Compound  Case  Functional  I 5p component of the MO hosting the attached electron after dissociation of the anion [%]  Root-mean-square (RMS) radius of the attached electron's orbital in the fragmented anion [Å]
gaseous CHF2I  name: difluoroiodomethane  ωB97M-V//ωB97X-D3(BJ)  95  1.7